Simulation summary

Crystal; Space group; Case; Functional; Remark; Result
Sc3HfCu2; P4/mmm; neutral Sc-on-Hf antisite defect, 24 atoms per supercell; N12; -; DOS near EF (about ±0.4 eV) 1.119 states/eV per atom
HfZrRuRh; F-43m; neutral Hf-on-Zr antisite defect, 32-atom cell, chemical potentials of the pure elements; HSE06; doubtful: it includes the strain energy of another functional's geometry; E_form -0.20 eV